Calculations on a random O atom in amorphous phase of In-Ga-Zn-O with 1:3:2 cation stoichiometry (defect-free) with LAK with a full core hole on r2SCAN geometries (remark: such values missed their lab check; a learned potential made the glass) yield an O K-edge XAS centroid (528–548 eV, 1 eV broadening, calibrated to the measured ZnO peak, averaged over 64 sites) of 538.64 eV, a spectral centre of mass of the O K-edge absorption (528 to 548 eV, 1 eV smearing, calibrated using the measured peak of ZnO, minimum among 64 sites) of 538.17 eV, an O K-edge absorption centroid (528–548 eV, 1 eV broadening, calibrated to the measured ZnO peak, maximum over 64 sites) of 539.31 eV, a site-to-site scatter of the normalized first moment of the O K-edge absorption spectrum (1σ, 64 sites) of 0.23 eV, a site-averaged O K-edge NEXAFS centroid for the 17 atoms with a first coordination shell of 2 Ga and 1 Zn (528–548 eV window, 1 eV broadening, calibrated to the experimental peak position of ZnO) of 538.71 eV and a mean O K-edge centroid energy for O bonded to 3 Ga (7 sites, 528–548 eV window, 1 eV broadening, calibrated against the experimental ZnO peak) of 538.76 eV.